DFT results

[r²SCAN] tetragonal Cd2HgZnS4 (space group P-4m2, tetragonal), constrained to the Cd2HgZnSe4 lattice: mean NN distance = 2.588 Å, average nearest-neighbor distance at the 4-coordinate S site = 2.612 Å
[r²SCAN] CoNi3Pd2 (space group P3m1), on the lattice of CoNi3Cu2: mean NN distance = 2.402 Å, average nearest-neighbor distance at the 12-coordinate Pd site = 2.560 Å
[r²SCAN] rhombohedral TiO3 (space group R-3m, rhombohedral) (remark: doubtful): mean NN distance = 1.924 Å, average nearest-neighbor distance at the 6-coordinate Ti site = 1.924 Å
[PBEsol] Nb2Ag (space group Fmmm), on the lattice of Nb2Cu: mean NN distance = 2.690 Å, average nearest-neighbor distance at the 12-coordinate Ag site = 2.816 Å
[r²SCAN] stannite-type Cu2HgGeS4, [001], [110] shear strain component = +1.12%: mean NN distance = 2.303 Å, minimum first-shell distance around S = 2.252 Å, distance from sulfur to the furthest atom in its first coordination sphere = 2.573 Å
[r²SCAN] tetragonal MoRu2Ni2 (space group I4mm, tetragonal), [001], [110] shear strain component = +3%: mean NN distance = 2.547 Å, minimum first-shell distance around Ru = 2.523 Å, distance from ruthenium to the furthest atom in its first coordination sphere = 2.791 Å
[PBEsol] hexagonal V4In3 (space group P6/mmm, hexagonal) (remark: not the ground state; doubtful: the pseudopotential, basis or grid may have caused an error): mean NN distance = 2.482 Å
[r²SCAN] tetragonal Pb2Fe2OS2F2 (space group I4/mmm, tetragonal), (001) biaxial strain, ε_∥ = -3%, ε_⊥ = 0: mean NN distance = 2.320 Å, minimum first-shell distance around O = 1.936 Å, distance from oxygen to the furthest atom in its first coordination sphere = 1.936 Å
[r²SCAN] trigonal Ga3AlN4 (space group P3m1, trigonal), (0001) biaxial strain, ε_∥ = +2.4%, ε_⊥ = 0: mean NN distance = 1.955 Å, minimum first-shell distance around Al = 1.906 Å, distance from aluminum to the furthest atom in its first coordination sphere = 1.953 Å
[PBEsol] tetragonal SrHgIn2Ge (space group I4mm, tetragonal), (110) biaxial strain, ε_∥ = -2.4%, ε_⊥ = 0: mean NN distance = 2.831 Å, minimum first-shell distance around In = 2.791 Å, distance from indium to the furthest atom in its first coordination sphere = 2.836 Å
[r²SCAN] CuAg3 (space group Pm-3m), on the lattice of PdAg3: mean NN distance = 2.863 Å, average nearest-neighbor distance at the 12-coordinate Cu site = 2.863 Å
[r²SCAN] cubic VNi2Sn (space group Fm-3m, cubic), constrained to the NbNi2Sn lattice: mean NN distance = 2.663 Å, average nearest-neighbor distance at the 8-coordinate V site = 2.663 Å
[r²SCAN+D3(BJ)] trigonal InGa7Se6S2 (space group P3m1, trigonal), uniaxial [11-20] strain of +2%, laterally clamped: mean NN distance = 2.448 Å, minimum first-shell distance around Ga = 2.376 Å, distance from gallium to the furthest atom in its first coordination sphere = 2.610 Å
[HSE06] tetragonal LiAg2SbS4 (space group I-4, tetragonal), uniaxial [110] strain of +1%, laterally clamped: mean NN distance = 2.424 Å, minimum first-shell distance around Sb = 2.355 Å, distance from antimony to the furthest atom in its first coordination sphere = 2.356 Å
[r²SCAN] hexagonal Zr2VC (space group P-6m2, hexagonal), constrained to the Zr2TiC lattice: mean NN distance = 2.416 Å, average nearest-neighbor distance at the 3-coordinate V site = 2.087 Å
[r²SCAN] orthorhombic Sc3AlC (space group Cmmm, orthorhombic), constrained to the Sc3AlO lattice: mean NN distance = 2.358 Å, average nearest-neighbor distance at the 6-coordinate C site = 2.197 Å
[PBEsol] rhombohedral Au2SiSb (space group R3m, rhombohedral), constrained to the Au2GaSb lattice: mean NN distance = 2.688 Å, average nearest-neighbor distance at the 6-coordinate Si site = 2.633 Å
[HSE06] In4AlPAs4 (space group Imm2), +3% uniaxial strain along [100], other dimensions held: mean NN distance = 2.589 Å, minimum first-shell distance around As = 2.509 Å, distance from arsenic to the furthest atom in its first coordination sphere = 2.670 Å
[r²SCAN] monoclinic AgCdGaSe3 (space group Cm, monoclinic), constrained to the AgCdInSe3 lattice: mean NN distance = 2.534 Å, average nearest-neighbor distance at the 4-coordinate Ga site = 2.502 Å
[r²SCAN] monoclinic Cs3KLi2P2 (space group Pm, monoclinic), [001], [010] shear strain component = +1.12%: mean NN distance = 2.999 Å, minimum first-shell distance around Cs = 3.575 Å, distance from cesium to the furthest atom in its first coordination sphere = 4.641 Å
[r²SCAN] hexagonal TiZnAl (space group P-6m2, hexagonal), constrained to the TiZnGa lattice: mean NN distance = 2.563 Å, average nearest-neighbor distance at the 3-coordinate Al site = 2.425 Å
[r²SCAN] Sc3P2Se (space group Immm), on the lattice of Sc3As2Se: mean NN distance = 2.674 Å, average nearest-neighbor distance at the 6-coordinate P site = 2.701 Å
[r²SCAN] tetragonal Co2PdPt5 (space group I4/mmm, tetragonal), uniaxial [001] strain of +2.4%, laterally clamped: mean NN distance = 2.733 Å, minimum first-shell distance around Pt = 2.733 Å, distance from platinum to the furthest atom in its first coordination sphere = 2.767 Å
[PBEsol] RbKHgP (space group P63mc), on the lattice of RbKNaP: mean NN distance = 3.223 Å, average nearest-neighbor distance at the 3-coordinate Hg site = 3.020 Å